{"compound": "Sr3Ca3Nb2O8", "space_group": "Fmmm", "method": "DFT (PBEsol)", "calculated energy gap [eV]": 0.00}
{"compound": "GeS2", "space_group": "#137", "system": "2D sheet, 2L", "method": "PBEsol+D3", "remark": "doubtful", "orientationally averaged effective hole mass (harmonic average) [m_0]": 0.675}
{"compound": "ordered Sn0.5Ge0.5Se0.5Te0.5", "space_group": "#160", "system": "(010)-oriented surface, 4.2 Å thick", "method": "DFT (PBEsol)", "ionization potential (IP) [eV]": 4.71}
{"compound": "V3W", "space_group": "#225", "method": "PET-OMat-S (machine-learned potential)", "atomic volume [Å³ per atom]": 14.1}
{"compound": "wurtzite AlP", "space_group": "P63mc", "system": "neutral P-on-Al antisite, 48-atom cell", "method": "DFT (PBEsol)", "mean outward displacement of first-shell atoms from the defect site [Å]": 0.021, "displacement d_max of the most displaced host atom [Å]": 0.036}
{"compound": "Na2CdSnSe4", "space_group": "#12", "method": "PET-OMat-S (machine-learned potential)", "GH [GPa]": 18.76, "aggregate Young's modulus Y (VRH) [GPa]": 47.75}
{"compound": "TiTaNi4", "space_group": "#216", "method": "RPBE", "D(E) averaged from about 0.4 eV below to about 0.4 eV above EF [states/eV per atom]": 1.269, "spin polarization near the Fermi level [%]": 11.19, "highest spin moment of any atom [μ_B]": 0.319}
{"compound": "Ru4Pb4O13", "space_group": "I-4m2", "system": "neutral Pb vacancy, 42-atom cell, from the pure elements", "method": "DFT (PBE)", "remark": "doubtful: it includes the strain energy of another functional's geometry", "formation energy E_f [eV]": 1.71}